Computed values

Sc-doped monoclinic HfO2 (P21/c) with Sc on 12.5% of cation sites and charge-compensating vacancies on 3.12% of O sites, fully relaxed Hf28Sc4O62 supercell, one special quasi-random structure by PBEsol (remark: not checked against measurements) => energy relative to the polar o-phase (Pca2_1) -56.6 meV per formula unit
monoclinic HfO2 (P21/c) alloyed with Ga and Ta at 12.5% and 12.5% of the metal sites, respectively, fully relaxed Hf24Ga4Ta4O64 supercell, one special quasi-random structure by r²SCAN+rVV10 (remark: not checked against measurements) => energy relative to the polar o-phase (Pca2_1) -47.6 meV per formula unit
tetragonal P42/nmc phase of Hf0.5Zr0.5O2 with Gd (6.25% of cation sites) and Sc (6.25% of cation sites), charge-balanced by vacancies on 3.12% of the O sublattice, fully relaxed Hf14Zr14Gd2Sc2O62 supercell, one special quasi-random structure by r2SCAN (remark: the same calculation in r2SCAN+rVV10 missed its lab check; the polar phase is strongly distorted) => energy relative to the polar o-phase (Pca2_1) 0.0 meV per formula unit
Ti-doped t-HfO2 (P42/nmc, 9.38% Ti on cation sites), fully relaxed Hf29Ti3O64 supercell, one special quasi-random structure by r²SCAN+rVV10 (remark: this method missed its lab check; the tetragonal cell is distorted, and is tetragonal only on average) => energy relative to the polar o-phase (Pca2_1) 45.7 meV per formula unit
Y-doped tetragonal (P42/nmc) HfO2 with Y on 12.5% of cation sites and compensating vacancies on 3.12% of O sites, fully relaxed Hf28Y4O62 supercell, one special quasi-random structure by r²SCAN+rVV10 (remark: this method missed its lab check; the tetragonal cell is distorted, and is tetragonal only on average) => energy relative to the polar o-phase (Pca2_1) -9.9 meV per formula unit
antipolar Hf0.5Zr0.5O2 (orthorhombic, Pbca, No. 61) with cation-site occupancies of 12.5% Y and 6.25% Ge and a compensating O-site vacancy fraction of 3.12%, fully relaxed Hf13Zr13Y4Ge2O62 supercell, one special quasi-random structure by HSE06 on r²SCAN+rVV10 geometries (remark: not checked against measurements) => energy relative to the polar o-phase (Pca2_1) 11.9 meV per formula unit
antipolar orthorhombic (Pbca) HfO2 with La on 6.25% of the cation sites, Al on 6.25% of the cation sites and compensating vacancies on 3.12% of the O sites, stress-free, one quasi-random Hf28La2Al2O62 cell by PBEsol (remark: not checked against measurements; the polar phase is strongly distorted) => energy relative to the polar o-phase (Pca2_1) -6.0 meV per formula unit
antipolar Pbca-Hf0.75Zr0.25O2 with 4.69% O-site vacancies that are not charge-compensated, fully relaxed Hf24Zr8O61 supercell, one special quasi-random structure by r²SCAN+rVV10 (remark: not checked against measurements) => energy relative to the polar o-phase (Pca2_1) -18.7 meV per formula unit